| Crystal | System | Theory | Remark | Stable charge with the Fermi level at the VBM of orthorhombic Hf0.5Zr0.5O2 [e] | Stable charge with the Fermi level at the CBM of orthorhombic Hf0.5Zr0.5O2 [e] |
|---|---|---|---|---|---|
| V_O near the orthorhombic Hf$_{0.5}$Zr$_{0.5}$O$_{2}$(100)/amorphous SiO$_{2}$ interface | 1.8 Å into the orthorhombic Hf0.5Zr0.5O2 from interface 1 | HISS | one site in one model; shallow levels aren't counted; the defect moves or rebonds away from this site | 2 | -2 |
| V_O near the orthorhombic Hf$_{0.5}$Zr$_{0.5}$O$_{2}$(100)/amorphous Al$_{2}$O$_{3}$ interface | 5.1 Å into the amorphous Al2O3 from interface 2, at a site bonded to 3 Al | HSE06 | one site in one model; shallow levels aren't counted; a lower structure may be missing | 2 | 0.00 |